First-principles data

Q: What does r2SCAN meta-GGA give for perovskite CuSeO₃ (Pnma, no. 62) (at a temperature of 300 K)?
A: The lattice thermal conductivity is 5.2 W/(m K), the isotopically pure lattice thermal conductivity is 5.3 W/(m K), the lattice thermal conductivity in 100 nm grains is 3.9 W/(m K), the lattice thermal diffusivity is 1.9 mm²/s, the isochoric heat capacity is 2.72 MJ/(m³ K) and the heat capacity weighted anharmonic linewidth percent of frequency is 2.0.

Q: What does r2SCAN+U and HSE06 give for trigonal strontium manganese niobium oxide Sr₃Mn₂NbO₉ (P3̄m1, no. 164)?
A: The strongest infrared line is 567 cm-1, the strongest infrared line's intensity is 6204 km/mol, the total infrared intensity is 25905 km/mol and the highest polar longitudinal frequency is 789 cm-1.